Computed values

When AgIn3P2Te2 (space group P-4m2) (temperature: 300) is calculated with Boltzmann equation in PBEsol, the mean frequency-normalised phonon broadening at 300 K from Boltzmann transport with the PBEsol functional is 3.36 % and the coherence fraction κC/κL at 300 K (PBEsol, BTE) is 2.58 %. We ran r²SCAN on YMoN₂ (space group Pnma, no. 62) and found that its total magnetic moment per atom is 0.00 μB/atom. When PtTeO₄ (space group C2/c, no. 15) is calculated with r²SCAN, the V/N is 17.3 A^3/atom. When Ga₃O₃N (space group R3̄m, no. 166) is calculated with Boltzmann equation in the hybrid HSE06, the off-diagonal fraction κOD/κL at 300 K from phonon Boltzmann transport at the HSE06 level is 4.00 %, the anisotropy factor κ_lat(max)/κ_lat(min) at T = 300 K from the BTE with the HSE06 hybrid functional is 1.01, the lowest directional lattice thermal conductivity at 300 K from the Boltzmann transport equation with HSE06 is 14.28 W/m-K, the mean relative phonon linewidth at 300 K (BTE, HSE06) is 2.10 % and the average lattice thermal conductivity at 300 K (HSE06) is 14.3 W/m-K. When In₃S₂ (space group R3̄m, no. 166) is calculated with r²SCAN+rVV10, the V/N is 24.3 A^3/atom. We ran MPB, on r²SCAN with the gap of HSE06 on La₃NbO₇ (space group Cmcm, no. 63) and found that its shortest anomalous-dispersion wavelength λ_min of a waveguide is 612 nm. We ran PBE0 on MgHfO₃ (space group R3̄, no. 148) and found that its heat of formation is -3.26 eV per atom. When NiCu₂Zn (space group P4/mmm, no. 123) is calculated with r²SCAN, from the Fermi surface, the average Drude plasma frequency is 6.00 eV. We ran r²SCAN+U on LiNbO3-type LiUO₃ and found that its V/N is 12.8 A^3/atom. We ran r²SCAN+rVV10 on ordered InSb₀.₅P₀.₅ (space group I4̄2d, no. 122) and found that its κ_lat along the a axis at 300 K from the phonon Boltzmann equation in r2SCAN is 13.57 W/m-K, its κ_lat,b (300 K, BTE, r2SCAN) is 13.57 W/m-K, its r2SCAN BTE lattice thermal conductivity along c at 300 K is 12.81 W/m-K, its phonon MFP at 50% of cumulative κL at 300 K from the Boltzmann transport equation with r2SCAN is 387.4 nm, its κL (avg., isotopically pure, 300 K, r2SCAN-BTE) is 13.36 W/m-K and its four-phonon contribution to the total scattering rate of heat-carrying phonons at 300 K (BTE, r2SCAN) is 16.9 %. When Hf₄C₃N (space group Pm3̄m, no. 221) is calculated with Ziman's formula (on r²SCAN's electron-phonon coupling, with PBEsol's spin-orbit correction), the (1/ρ)(dρ/dT) of the phonon-limited resistivity at 300 K in r2SCAN with any SOC correction is 0.479 % per K. When ordered Cd₀.₅Zn₀.₅Se₀.₅S₀.₅ (space group I2₁2₁2₁, no. 24) is calculated with HSE06, the BTE-calculated κ_latt in the direction of easiest heat flow at 300 K (DFT-HSE06) is 8.44 W/m-K and the HSE06 isotope effect P = κ_pure/κ_nat − 1 on the lattice thermal conductivity at 300 K is 2.1 %. When BaCa6Mg6 (space group R3m) is calculated with r²SCAN, the V/N is 33.7 A^3/atom. We ran r²SCAN on CaZn₃Te₄ (space group I4̄2m, no. 121) and found that its λ (r2SCAN, 0.1 holes/atom) is 0.99, its logarithmic average frequency of the Eliashberg function α²F(ω) from r2SCAN with 0.1 doped holes per atom is 3.8 meV, its r2SCAN superconducting transition temperature from anisotropic theory with 0.1 holes per atom is 2.8 K and its SC transition temperature (r2SCAN, hole-doped, 0.1 h⁺/atom) is 2.8 K. We ran r²SCAN on NaCd4As3 (space group R-3m) and found that its heat of formation is -0.31 eV per atom. When KInTe₂ (space group I4/mcm, no. 140) (temperature: 300) is calculated with Boltzmann equation in r²SCAN+rVV10, the direction-averaged lattice thermal conductivity κL at 300 K from dispersion-corrected r2SCAN is 1.76 W/m-K, the lattice contribution to the thermal conductivity along the least conducting axis at 300 K, calculated by solving the BTE with the r²SCAN functional is 1.10 W/m-K, the lattice thermal conductivity anisotropy ratio κ_max/κ_min at 300 K (BTE, r2SCAN) is 2.78, the average phonon broadening relative to mode frequency at 300 K from the BTE with the r2SCAN functional is 2.40 % and the wave-like tunneling fraction of the lattice thermal conductivity at 300 K from the Boltzmann transport equation with r2SCAN is 3.40 %.